DFT results

Compound & Symmetry & System & experimental value & Method & Remark & Result \\
\hline
LiRhS2 & P-3m1 & +4.5% shear strain between [0001] and [1-100] & - & r2SCAN+D3(BJ) & - & lowest optical phonon at the zone centre (negative if imaginary) 154.1 cm⁻¹; mean electronic relative permittivity 12.02; long-wavelength refractive index (mean over directions) 3.467 \\
ordered GaSb$_{0.5}$P$_{0.5}$ & I-42d, #122 & - & - & DFT (r2SCAN) & - & density 5.027 g/cm³; mean distance to the nearest neighbour 2.446 Å; lattice constant a 5.795 Å; lattice constant c 11.49 Å; mean distance from the P site to its 4 nearest neighbours 2.384 Å \\
NbNi3Al4 & Pm & - & - & DFT-PBEsol & - & formation energy -0.43 eV per atom \\
VN (vanadium nitride) & P-62m, #189 & - & VN (face centred cubic, Fm-3m): formation enthalpy -218 kJ/mol & RPA@PBEsol & doubtful: it includes the strain energy of another functional's geometry & formation energy -0.96 eV per atom \\
Y2AsSe & Pmmn & - & - & DFT (r2SCAN) & - & elastic Debye temperature 348.4 K \\
NaOsO$_3$ & R-3c, #167 & - & - & hybrid DFT (HSE06) & - & volume 10.9 Å³ per atom \\
BaAuCdGe$_2$ & I-4m2, #119 & - & - & DFT (r2SCAN) & - & resistivity times mean free path, ρλ (along c) 20.25 10⁻¹⁶ Ω m² \\
Ca$_2$NbN$_3$ & C2/c, #15 & - & - & r2SCAN+D3(BJ)-ATM & - & formation energy -1.44 eV per atom \\
K$_2$HfBrI$_5$ & I4mm, #107 & - & - & r2SCAN+SOC & doubtful & electron effective mass 1.12 electron masses \\
YNi3Cu2 & P6/mmm & +0.75% biaxial strain in the (0001) plane & - & hybrid DFT (HSE06) & - & volume 14.0 Å³ per atom \\
InO (indium monoxide) & I4/mmm, #139 & -1% biaxial strain in the (001) plane & - & LDA (VWN) & - & theoretical smallest direct gap 0.563 eV \\
Ni$_2$AuCu & C2/m, #12 & - & - & rev-vdW-DF2 & - & theoretical band gap 0.00 eV \\